Computed values

1. BaMg2Sb2 in P-3m1, self-trapped electron: r2SCAN+rVV10 (remark: no self-trapped carrier was found) trapping energy 0.00 eV
2. F6 Ge1 K2 in P-3m1, self-localized hole: DFT (r2SCAN) trapping energy 1.75 eV, height of the level above the top of the valence band 4.30 eV, lattice deformation energy 2.55 eV
3. Cs1 Er1 Se3 Zn1 in Cmcm, electron trapped by its own lattice distortion: r2SCAN+rVV10 (remark: no self-trapped carrier was found) trapping energy 0.00 eV
4. AgZn2GaO4 in I-42m, self-trapped electron: DFT (r2SCAN) (remark: no self-trapped carrier was found) trapping energy 0.00 eV
5. La2(SeO3)3 in Pnma, self-trapped hole: DFT (r2SCAN) trapping energy 0.65 eV, height of the level above the top of the valence band 1.63 eV, lattice deformation energy 0.98 eV, hopping energy barrier E_hop 0.23 eV
6. two-layer pseudowollastonite (CaSiO3), self-localized hole: DFT (r2SCAN) trapping energy 1.05 eV, height of the level above the top of the valence band 2.72 eV, lattice deformation energy 1.67 eV, hopping energy barrier E_hop 0.43 eV
7. Ag1 In1 Te2 in I-42d, electron trapped by its own lattice distortion: r2SCAN+rVV10 (remark: no self-trapped carrier was found) trapping energy 0.00 eV
8. chalcopyrite CuGaS2, self-localized hole: DFT (r2SCAN) (remark: no self-trapped carrier was found) trapping energy 0.00 eV